Calculated properties

At the r²SCAN+rVV10//rev-vdW-DF2 level, surface decomposition of CH3CHCH2* to CH3CHCH* + H* on the Si termination of tetragonal-phase MoSi2(112) (remark: the same calculation in rev-vdW-DF2 missed its lab check; the surface itself rearranges) shows an intrinsic activation energy of the surface step, from the adsorbed reactant of 1.28 eV and an apparent activation barrier, referenced to the gas-phase reactant of -0.17 eV.